compound  symmetry  theory  result
C4H10N4O2  P-1  r2SCAN+rVV10 shifted to the HSE06 gap  refractive index at 589 nm (at 50° from c) 1.56; refractive index at 589 nm (at 52° from c) 1.60; refractive index at 589 nm (at 34° from b) 1.71
Rh6IrCu  C2/m  r2SCAN  states at the Fermi level 1.02 per eV per atom
Sr2Cu3Ge5  Ibam  r2SCAN  absorption of a small sphere in water (400 to 700 nm) 16 μm²/μm³; absorption of a small sphere in water (700 to 1350 nm) 5.9 μm²/μm³
LaB2O4F  Pbca  HSE06  calculated band gap 7.7 eV
MgMnInS4  Imma  r2SCAN  resistivity times mean free path along worst axis 99.1 ×10⁻¹⁶ Ω m²; spin polarisation of current 100 %
BaRu2O8  C2/m  r2SCAN  elastic constant (C44) 8.7 GPa; elastic constant (C55) 16.7 GPa; elastic constant (C66) 4.7 GPa; elastic constant (C15) -5.2 GPa; elastic constant (C25) 1.4 GPa; elastic constant (C35) 7.4 GPa
La2IrPdAs2O2  P-4m2  r2SCAN  plasma frequency 3.66 eV; rms Fermi velocity 4.48 ×10⁵ m/s; resistivity times mean free path 19.3 ×10⁻¹⁶ Ω m²; lowest plasma frequency 0.44 eV; highest plasma frequency 4.47 eV; resistivity times mean free path along best axis 12.9 ×10⁻¹⁶ Ω m²
Pd6CuIn3  P2_1/m  r2SCAN  electrons per atom (filled shells, Pd 4d) 9.4; band centre from the Fermi level (filled shells, Pd 4d) -2.93 eV; electrons per atom (filled shells, Cu 3d) 9.8; band centre from the Fermi level (filled shells, Cu 3d) -2.23 eV; electrons per atom (filled shells, In 5s) 1.0; band centre from the Fermi level (filled shells, In 5s) -6.54 eV